With transition-state theory on optB88-vdW//r²SCAN+rVV10, we obtain for tetrakis(dimethylamido)hafnium adsorbed on a full inhibitor layer of imidazole (bound by imidazole + OH* → C3H3N2* + H2O; 3.3 per nm²) on a-HfO<sub>2</sub> slab with 6.7 surface OH per nm² (1.19 nm² cell) (remark: not checked against measurements; one patch of a glass that a learned potential made; with estimated vibrations) a molecular desorption activation energy from the local Arrhenius slope at 250 °C of 1.58 eV, a log10(k<sub>des</sub>/s⁻¹) for molecular desorption at 150 °C of 2.8, a log10(k<sub>des</sub>/s⁻¹) for molecular desorption at 250 °C of 6.4 and a log10(k<sub>des</sub>/s⁻¹) for molecular desorption at 350 °C of 8.9.